Calculated properties

LaRu₂Si₂N (I4/mmm), -3% strain applied along the [110] axis; PET-OMat-S (machine-learned potential); softest optical mode frequency at q = 0 (negative if unstable): 78.09 cm^-1
AlPSiS (P3m1); r2SCAN+rVV10; theoretical lowest direct bandgap: 2.291 eV
TaNi₅ intermetallic (F4̄3m), -2.4% strain applied along the [111] axis; r²SCAN; near-Fermi-level density of states (DOS, window half-width ≈ 0.2 eV): 0.682 states/eV per atom; strain energy per atom: 6.948 meV per atom; σ_uniaxial (tensile > 0): -8.148 GPa
TaFePtPd intermetallic (I4̄m2), biaxially strained by +2% in the (001) plane, cell otherwise fixed; PBEsol (remark: without LO-TO splitting); top zone-centre optical mode: 171 cm^-1
Cd4HgZnTe6 (P3m1); Stillinger-Weber (force field); C44: 16.40 GPa; Poisson's ratio from the Hill-averaged bulk and shear moduli: 0.314; polycrystalline longitudinal sound velocity: 3.351 km s⁻¹; speed of sound (shear waves, polycrystal): 1.746 km s⁻¹; Debye temperature (elastic): 181.5 K
Pb₂InTaO₆ (lead indium tantalate) (P4/mmm); HSE06; cell volume per atom: 13.8 Å^3/atom
Ti₃Rh intermetallic (Pm3̄m); r²SCAN; cell volume per atom: 15.9 Å^3/atom
SrMgTe₂ (strontium magnesium telluride) (R3̄m); LDA; electron effective mass: 0.31 mₑ
Rb₄ZnSb₂ (rubidium zinc antimonide) (R3̄m); HSE06; mass per unit volume: 3.187 g/cm³; average nearest-neighbor distance: 3.209 Å; lattice parameter a: 6.291 Å; unit-cell parameter c: 29.68 Å; mean radius of the first coordination shell around the rubidium site: 3.824 Å
PtNi4 (I4/m), -3% uniaxial strain along [110]; SevenNet-0 (machine-learned potential) (remark: without LO-TO splitting); top zone-centre optical mode: 243 cm^-1
Ca₂CdI₆ (calcium cadmium iodide) (C2/m); r2SCAN+D3(BJ); theoretical bandgap energy: 2.93 eV
FrFeF₆ (francium iron fluoride) (R3̄), constrained to the FrOsF₆ lattice; HISS; theoretical bandgap energy: 4.96 eV
ScLaAl₂Si₂ (scandium lanthanum aluminum silicide) (P3̄m1); LDA (VWN); near-Fermi-level density of states (DOS, window half-width ≈ 0.2 eV): 0.336 states/eV per atom
InBrCl₂ (P1); HSE06+D3; theoretical lowest direct bandgap: 4.500 eV
LaPtNAs (P4/nmm); r2SCAN+SOC (remark: doubtful: it includes the strain energy of another functional's geometry); formation energy from the elements: -0.87 eV/atom
BeZn₃Te₄ (beryllium zinc telluride) (P4̄3m), ε_biax = -3% in the (001) plane; BLYP+D3(BJ)-ATM; static dielectric constant: 10.5
Mg2GeSe4 (Fd-3m); r²SCAN; softest optical mode frequency at q = 0 (negative if unstable): 67.76 cm^-1
Sr₃Ca₂Bi₂O₂ (strontium calcium bismuth oxide) (P4̄m2); HSE12s; theoretical bandgap energy: 1.15 eV
SrAg₅ intermetallic (P6/mmm), constrained to the SrMg₅ lattice; HSE06; near-Fermi-level density of states (DOS, window half-width ≈ 0.2 eV): 0.418 states/eV per atom
Sn₄Si₃Ge (Cm); r²SCAN; formation energy from the elements: 0.11 eV/atom
Au2HgPbTe4 (I-42m); r²SCAN (remark: without LO-TO splitting); top zone-centre optical mode: 137 cm^-1
MoNi2Cu (P4/mmm); WC; theoretical bandgap energy: 0.00 eV
Ta₂MoSi (tantalum molybdenum silicide) (P4₂/mmc); BEEF-vdW; near-Fermi-level density of states (DOS, window half-width ≈ 0.2 eV): 0.469 states/eV per atom
GaIn₃As₄ (gallium indium arsenide) (P2/m), pressurized to 6 GPa; LDA; near-Fermi-level density of states (DOS, window half-width ≈ 0.2 eV): 0.363 states/eV per atom